Simulation summary

According to HSE03, the (101) surface of Mg2Ba3 in P4/mmm (film thickness 4.2 Å) has an electronic DOS in a window of about ±0.2 eV centered on the Fermi energy of 1.649 states/eV per atom.
At the HSE06 level, the (001) surface of CrHf2N3 in Immm (film thickness 9.2 Å) shows a work function φ of 3.71 eV.
At the HSE06 level, a mercury-for-aluminum substitution (HgAl) in AlZn2AgS4 in I-42m (1 of 4 replaced) (remark: doubtful) shows a total magnetic moment per cell of 1 Bohr magnetons.
At the PET-MAD-S 1.6 (machine-learned potential) level, Mo3TaC4 in Pm-3m (remark: doubtful: the cell and its end members may not have kept one structure) shows a mixing energy relative to TaC and MoC in the Fm-3m structure of 0.410 meV/atom.
At the r2SCAN level, a sulfur-for-selenium substitution (SSe) in NiAg2Ba2O2Se2 in I4/mmm (1 of 8 replaced) shows an electronic DOS in a window of about ±0.4 eV centered on the Fermi energy of 0.160 states/eV per atom, a spin polarisation near the Fermi level of -48.75 % and a largest local magnetic moment (spin contribution) of 1.619 Bohr magnetons.
According to WC, a chlorine-for-sulfur substitution (ClS) in a sheet of SrS2O6 (x_Cl = 12.5%) has a total magnetic moment per cell of 1 Bohr magnetons and a largest local magnetic moment (spin contribution) of 0.222 Bohr magnetons.
At the HSE06+D3(BJ) level, a nanosheet of CoNbTe2 in Cmce (1-layer slab) (remark: doubtful: it includes the strain energy of another functional's geometry) shows a formation energy per atom of -0.12 eV/atom.
At the r2SCAN level, La4CaTe5 in I4/mmm shows a mean atomic volume of 33.9 Å^3/atom.
According to SCAN0, Mg2VO3 in C2/m has a theoretical largest gap near E_F of 4.417 eV, a theoretical occupied-unoccupied gap of 4.417 eV and a largest local magnetic moment (spin contribution) of 2.602 Bohr magnetons.
According to PBEsol, the (11-20) surface of Mg2SeTe in R3m (film thickness 19.7 Å) has a γ_surf of 0.38 J/m^2.
According to optPBE-vdW, Mo5Pt4 in I4/mmm has an electronic DOS in a window of about ±0.2 eV centered on the Fermi energy of 0.818 states/eV per atom.
At the HSE06 level, BeCs4AsP in R3m shows a Hill shear modulus of 6.31 GPa, a polycrystalline Young's modulus (Hill) of 16.44 GPa, a mixing energy relative to Cs4BeP2 and Cs4BeAs2 in the R-3m structure of 0.323 meV/atom, a polycrystalline Poisson's ratio ν (Hill average) of 0.303, a longitudinal acoustic velocity (polycrystalline average) of 2.481 km/s and a v_t (polycrystal) of 1.319 km/s.
At the HSE06+D3(BJ) level, a neutral selenium antisite on the sulfur site (SeS) (site 2 of 7) in W3TaS7Se in Pm (supercell of 24 atoms) shows an electronic DOS in a window of about ±0.4 eV centered on the Fermi energy of 0.201 states/eV per atom.
According to HISS, a selenium-for-oxygen substitution (Se_O) in tetragonal rutile VO2 (x_Se = 12.5%) has a total magnetic moment per cell of 4 Bohr magnetons and a largest local magnetic moment (spin contribution) of 1.192 Bohr magnetons.
At the revPBE0 level, SnSiO4 in F-43m shows a theoretical energy gap of 5.74 eV.
At the PBEsol level, a lead-for-platinum substitution (PbPt) (site 2 of 2) in Ni5Pt3 in C2/m (1 of 9 replaced) shows a unit cell dimension a of 11.00 Å, a b of 2.665 Å, a cell length c of 8.797 Å, an average distance from the dopant site to its 12 nearest neighbors of 2.724 Å and a change in average atomic volume of 2.219 %.
According to PBEsol, AlCu2Rh2Ti3 in Pmm2 has a theoretical energy gap of 0.00 eV.
According to rev-vdW-DF2, the (100) surface of Ag3Ba2Se2S2 in I4/mmm (film thickness 9.5 Å) has a work function φ of 5.07 eV.
At the HISS level, VTe2H in R3m shows a theoretical energy gap of 1.34 eV.
According to SCAN, a nanosheet of SnGeSSe in P21/m (2 layers thick) has a valence band maximum below the vacuum level of 4.96 eV.
According to r2SCAN, the (110) surface of Ag3AuY2 in P4mm (film thickness 10.4 Å) has a work function φ of 3.63 eV.
According to PBEsol, the (010) surface of K2N2Cl in C2/m (film thickness 8.4 Å) has a γ_surf of 0.24 J/m^2.
At the PBEsol level, a neutral interstitial nitrogen atom (N_i) in ZrAsS in C2/m (vs. pure elements, 30 atoms/cell) shows a formation energy of 0.90 eV.
At the PBEsol level, the (11-20) surface of Co3Al in P-6m2 (5.1 Å film) shows a γ_surf of 2.34 J/m^2.